Calculated properties

formula; symmetry; theory; mean interatomic distance between barium and its 8 nearest neighbouring atoms [angstrom]; mean interatomic distance between strontium and its 8 nearest neighbouring atoms [angstrom]
BaSr3Bi2In2S10; Cm; r²SCAN; 3.267; 3.194